Calculated properties

When heavily thallium-doped 4H-SiC (P6_3mc) with 1.56% silicon-site substitution (7.6×10²⁰ cm⁻³) (ordered array of neutral impurities on hexagonal (h) sites, 4 nearest-neighbor C, pure host's r2SCAN lattice, local symmetry 3m, spin-orbit coupling neglected) is calculated with TASK on r2SCAN geometries (remark: not checked against measurements; another form is close in energy, and other methods may prefer it; its carriers are neither clearly free nor bound), the magnetic moment per dopant atom is 0.87 μB, the local magnetization on Tl is 0.06 μB and the magnetic moment on the ligands of Tl is 0.25 μB. We ran HSE06 on r2SCAN geometries on Mg-doped 4H-SiC (P6₃mc, 1.3×10²¹ cm⁻³, 2.78% of Si sites substituted) (uncharged dopants in a regular array, each on a quasi-cubic site next to 4 carbon atoms, r2SCAN lattice as before doping, 3m symmetry at the dopant, SOC ignored) (remark: not checked against measurements; another form is close in energy, and other methods may prefer it) and found that its magnetic moment per dopant atom is 2 μB, its local magnetization on Mg is 0.06 μB and its magnetic moment on the ligands of Mg is 0.76 μB. When InP (F-43m) with Sn replacing 1.56% of the P atoms (3.1×10²⁰ cm⁻³) (non-SOC calculation, ordered array of charge-neutral dopants, undoped r2SCAN+rVV10 cell parameters) is calculated with TASK on r2SCAN geometries (remark: not checked against measurements; its carriers are neither clearly free nor bound), the magnetic moment per dopant atom is 0.87 μB, the local magnetization on Sn is 0.17 μB and the magnetic moment on the ligands of Sn is 0.08 μB. We ran LAK on r2SCAN+rVV10 geometries on 2H-MoS$_2$ (space group P63/mmc) with Tc replacing 4.17% of the Mo atoms (7.7×10²⁰ cm⁻³) (bulk, supercell with neutral dopants, fixed undoped r2SCAN+rVV10 lattice, Wyckoff site symmetry mm2, spin-orbit coupling omitted) (remark: not checked against measurements; another form is close in energy, and other methods may prefer it) and found that its magnetic moment per dopant atom is 1 μB, its local magnetization on Tc is 0.51 μB and its magnetic moment on the ligands of Tc is 0.10 μB. We ran LAK on r2SCAN geometries on SiC (polytype 3C, space group F-43m, dopant Zn, Si-site dopant occupancy 6.25%, concentration 3.0×10²¹ cm⁻³) (non-SOC calculation, ordered array of neutral impurities, host at its undoped r2SCAN lattice constants) (remark: not checked against measurements; its carriers are neither clearly free nor bound) and found that its magnetic moment per dopant atom is 1.98 μB, its local magnetization on Zn is 0.19 μB and its magnetic moment on the ligands of Zn is 0.70 μB. We ran r2SCAN+rVV10 on 2H-MoTe$_2$ (space group P63/mmc) with V replacing 2% of the Mo atoms (2.6×10²⁰ cm⁻³) (bulk layered crystal, periodic array of neutral dopants, at the pristine r2SCAN+rVV10 lattice, dopant on a -6m2 site) (remark: not checked against measurements; the moment in the relaxation may come from a coarse k-mesh) and found that its magnetic moment per dopant atom is 0.57 μB. We ran TASK on r2SCAN geometries on Si_N-doped cubic BN (F-43m) at 6.25% N-site occupancy (5.3×10^21 cm^-3) (neutral impurities periodically arranged on sites of -43m symmetry, undoped crystal's r2SCAN cell dimensions, no spin-orbit interaction) (remark: not checked against measurements; another form is close in energy, and other methods may prefer it; its carriers are neither clearly free nor bound) and found that its magnetic moment per dopant atom is 0.99 μB, its local magnetization on Si is 0.22 μB and its magnetic moment on the ligands of Si is 0.27 μB. We ran HSE06 on r2SCAN geometries on GaN (P63mc) with Pb on 2.78% of the Ga sites (1.2×10²¹ cm⁻³) (periodic array of neutral dopants, at the undoped r2SCAN lattice, no spin-orbit coupling) (remark: not checked against measurements) and found that its magnetic moment per dopant atom is 1 μB, its local magnetization on Pb is 0.22 μB and its magnetic moment on the ligands of Pb is 0.59 μB. When Nb-doped ZnO (P63mc, 1.39% of Zn sites substituted, 5.9×10²⁰ cm⁻³) (neutral dopant superlattice, lattice fixed at the undoped r2SCAN value, C$_s$ site, without SOC) is calculated with r2SCAN (remark: not checked against measurements; another form is close in energy, and other methods may prefer it), the magnetic moment per dopant atom is 1.02 μB, the local magnetization on Nb is 0.76 μB and the magnetic moment on the ligands of Nb is 0.04 μB. When AlSb (F-43m) with 6.25% of the Al atoms replaced by Ge (1.1×10²¹ cm⁻³) (non-SOC calculation, ordered array of charge-neutral dopants, undoped r2SCAN+rVV10 cell parameters) is calculated with HSE06 on r2SCAN geometries (remark: not checked against measurements; unreliable, as the coarse k-mesh may polarize the carriers falsely; its carriers are neither clearly free nor bound), the magnetic moment per dopant atom is 0.52 μB, the local magnetization on Ge is 0.06 μB and the magnetic moment on the ligands of Ge is 0.17 μB. When InAlP$_2$ (P-4m2) with 6.25% of the P sites occupied by O (1.4×10²¹ cm⁻³) (ordered-alloy model without spin-orbit coupling, periodic arrangement of neutral dopant atoms, undoped bulk r2SCAN cell dimensions) is calculated with TASK on r2SCAN geometries (remark: not checked against measurements), the magnetic moment per dopant atom is 1 μB, the local magnetization on O is 0.06 μB and the magnetic moment on the ligands of O is 0.19 μB. When 3C-SiC (space group F-43m) with 0.926% of the Si atoms replaced by In (4.5×10²⁰ cm⁻³) (non-SOC calculation, ordered array of neutral impurities, host at its undoped r2SCAN lattice constants) is calculated with LAK on r2SCAN geometries (remark: not checked against measurements; its carriers are neither clearly free nor bound), the magnetic moment per dopant atom is 0.76 μB and the magnetic moment on the ligands of In is 0.17 μB.